DFT results

PBEsol on HSE06 geometries predicts that an Ag_Ga center in wurtzite GaN (charge 0, spin 1, about Cs symmetry, nucleus: Ga with 4 N at 1.94 to 1.95 Å, 1.94 Å from the atom with the most spin, mean of 2 alike, the higher in axial coupling's size of 2 such) has a nuclear quadrupole coupling constant (NQCC) of gallium-69 of 6.75 MHz and a local spin population from Voronoi analysis of 0.004 electrons.